{"formula": "ordered Cd0.25Hg0.75O", "sg": "No. 6", "xc": "r²SCAN+D3(BJ)", "calculated band gap [eV]": 0.61}